Calculated properties

DFT-r2SCAN predicts that a zinc atom occupying a silver lattice site in tetragonal Pt₃Ag [#139] (1 out of 8) has a density of states within about 0.4 eV of the Fermi level of 1.000 states/eV per atom.
DFT-PBEsol gives an iron atom occupying a vanadium lattice site in orthorhombic Ti₅VN₃ [#65] (1 out of 4) a density of states within about 0.4 eV of the Fermi level of 0.582 states/eV per atom, a spin polarisation near the Fermi level of 1.33 %, a net spin moment of the cell of 1.482 μB and a largest spin moment on one atom of 1.339 μB.
DFT-PBEsol gives Pb substituting for Bi in PtBiSe [P213] (1 in 8) a density of states within about 0.4 eV of the Fermi level of 0.426 states/eV per atom.
DFT-PBEsol gives a chlorine atom occupying a sulfur lattice site in rhombohedral Y₄SeS₂ [#166] (1 out of 8) a density of states within about 0.4 eV of the Fermi level of 0.594 states/eV per atom.
SOGGA gives neutral rhodium on the lanthanum site in tetragonal LaRhSn₅ [#123] (calculated in a cell of 28 atoms) a density of states within about 0.4 eV of the Fermi level of 0.458 states/eV per atom.
DFT-r2SCAN gives Nb6Zn2Mg3In [I4mm] a density of states within about 0.4 eV of the Fermi level of 0.564 states/eV per atom and an energy of mixing from Nb3ZnIn2 and Nb3ZnMg2 in the P4/mmm structure of -41.59 meV/atom.
r2SCAN+SOC gives a cadmium atom occupying a gallium lattice site (site 7 of 7) in tetragonal Ti₅Ga₁₁ [#99] (x_Cd = 9.09%) a density of states within about 0.4 eV of the Fermi level of 0.393 states/eV per atom.
DFT-PBEsol predicts that a phosphorus atom occupying a silicon lattice site in tetragonal GeSiC [#119] (1 out of 10) has a density of states within about 0.4 eV of the Fermi level of 0.168 states/eV per atom.